First-principles data

At the PBEsol on r²SCAN geometries level, one impact of a neutral 50 eV Ar atom on low-quartz SiO<sub>2</sub>(0001) with 5.6 HF per nm² in addition to 9.7 geminal silanols per nm² (incident along the normal, aimed at a point 0.1 Å from the highest Si atom, on a line that passes 0.63 Å from O 3.1 Å above the top and 0.63 Å from H 2.6 Å above the top, slab at 0 K, at the moment of the greatest force on the projectile) (remark: not checked against measurements; one trajectory, not a mean) shows a potential energy (relative to the slab at rest and the projectile far away) of 12.38 eV.

According to RPBE on r²SCAN geometries, one impact of a neutral 25 eV Ne atom on Si<sub>3</sub>N<sub>4</sub> (amorphous, with F and NH, rearranged) (θ<sub>i</sub> = 0°, b = 1.77 Å from H at +0.7 Å and 1.30 Å from N at 0 Å relative to the top, T<sub>slab</sub> = 0 K, at max force on the projectile) (remark: not checked against measurements; one trajectory, not a mean; a learned potential made the glass) has a potential energy (relative to the slab at rest and the projectile far away) of 13.59 eV.